Computed values

[PBEsol] KPtO6I (space group P312, trigonal), (11-20) in-plane biaxial strain of +1.5%, no out-of-plane cell relaxation: E_strain = 2.759 meV/atom, average in-plane normal stress (+ tensile, − compressive) = 1.837 GPa
[r2SCAN] Sc3Al2N5 (space group C2/m, monoclinic): hole effective mass (harmonic mean over directions) = 0.439 m0
[AM05] Heusler-type Mn3Si, -2.4% [001] uniaxial strain: magnetic moment = 0.3 μB per atom
[BEEF-vdW] AsS5F (space group P1, triclinic) (remark: doubtful: it relaxed to a cell whose proportions differ from the given one's by over 8%): volume per atom = 27 Å3/atom
[SCAN+rVV10] ZrNbAl4 (space group F-43m, cubic): electronic DOS in a window of about ±0.4 eV centered on the Fermi energy = 0.399 states/eV per atom
[LDA] Cd4HgSTe4 (space group R3m, rhombohedral): formation energy = -0.4 eV atom⁻¹
[LDA] BaWS4 (space group I41/amd, tetragonal): formation energy = -1.1 eV atom⁻¹
[r²SCAN+SOC] Pb6Se3S2 (space group C2/m): volume per atom = 29 Å3/atom
[r2SCAN] CdGaAlSSe3 (space group P1): lattice parameter a = 5.742 angstrom, lattice constant b = 5.790 angstrom, c = 6.676 angstrom, density = 4.482 g cm⁻³, average nearest-neighbour interatomic distance = 2.371 angstrom, mean Se–neighbor distance (3 nearest neighbors) = 2.489 angstrom
[r2SCAN] CsCuCdS2 (space group Cmme, orthorhombic), with the lattice vectors of CsCuCdSe2 (remark: without LO-TO splitting): highest Γ-point phonon frequency = 370 cm^-1
[LDA] HfTiWN3 (space group I4mm, tetragonal): computed energy gap = 0.0 eV
[r²SCAN+D3(BJ)] BaBi2O4 (space group C2/m, monoclinic), 3 GPa: computed E_g^dir = 2.982 eV
[r²SCAN+D4] SrGa2Se4 (space group I422, tetragonal): relative permittivity ε_r (electronic contribution, averaged over directions) = 5.854, zero-frequency electronic refractive index (directional average) = 2.420, birefringence Δn (n_e − n_o) = 0.319
[r2SCAN] AlNbO4 (space group F-43m, cubic), 4 GPa: static dielectric constant = 4 [observed: AlNbO4 (C2/m) at ambient pressure: static permittivity = 12 (ceramic, microwave frequency)]
[PBEsol] Li4OBr2 (space group I4/mmm, tetragonal): lowest optical phonon frequency at Γ (imaginary shown as negative) = 87.74 cm^-1
[PBEsol] LiCuIn2Te3Se (space group Cm, monoclinic): Voigt–Reuss–Hill shear modulus = 16.00 GPa, aggregate Young's modulus Y (VRH) = 42.29 GPa, highest Γ-point phonon frequency of the simulation cell = 362.9 cm^-1, energy relative to the composition-weighted average of LiCuIn2Te4 and LiCuIn2Se4 in their I-42m forms = 5.344 meV/atom, ν_H = 0.322, longitudinal wave speed c_L in a polycrystal = 3.350 km s⁻¹
[r2SCAN] Nb2Mn (space group I4/mcm, tetragonal) (remark: without LO-TO splitting): highest Γ-point phonon frequency = 288 cm^-1
[PBEsol] BaIr2Cu (space group R3m) (remark: without LO-TO splitting): highest Γ-point phonon frequency = 225 cm^-1
[TM] CdAl3N (space group Pm-3m, cubic), with the lattice vectors of CdSc3N: electronic DOS in a window of about ±0.2 eV centered on the Fermi energy = 0.531 states/eV per atom
[HSE06] VPd2Pt (space group P4/mmm, tetragonal): bulk modulus B = 180 GPa
[rev-vdW-DF2] LiGaSeS (space group I212121): volume per atom = 22 Å3/atom
[r2SCAN] LaYO4 (space group P1, triclinic), (010) plane strained biaxially by +4.5%: static dielectric constant = 18
[PBEsol] Pd2Au2Zn (space group I4/mmm, tetragonal) (remark: without LO-TO splitting): highest Γ-point phonon frequency = 223 cm^-1
[HISS] In6Se3S (space group Pm, monoclinic): computed energy gap = 0.0 eV